When Na3Cr2MoO6 [C2/m] is calculated with r2SCAN+U, the me* (4° from [100]) is 2.1 m0, the electron mass parallel to the b-axis is 2.5 m0 and the effective electron mass at 4° to the ab-plane normal is 2.6 m0.
We ran r2SCAN on La4CoInBi [Cmcm] and found that its modulus of the bismuth nuclear quadrupole coupling e²Qq/h is 100 MHz and its Bi NQR frequency ν_NQR (highest line) is 16.6 MHz.
When AsTe3 [R-3m] is calculated with r2SCAN+rVV10, the per-atom electron population of the occupied Te(5p) states is 4.0 and the Te 5p-band center vs. EF (occupied states) is -3.43 eV.
We ran r2SCAN on La3Co2Si3 [P21/m] and found that its per-atom electron population of the occupied La(5d) states is 2.3, its La 5d-band center vs. EF (occupied states) is -2.11 eV, its per-atom electron population of the occupied La(4f) states is 0.2, its La 4f-band center vs. EF (occupied states) is -1.48 eV, its per-atom electron population of the occupied Co(3d) states is 7.9 and its Co 3d-band center vs. EF (occupied states) is -1.86 eV.